First-principles data

| compound | symmetry | method | result |
|---|---|---|---|
| monoclinic SrCrMoS4 | #6 | r²SCAN+rVV10, averaged at 300 K | mean hole effective mass mh* 1.15 m₀ |
| Li5TiN3 | Imm2 | r²SCAN+D4 | calculated Eg (direct) 3.66 eV |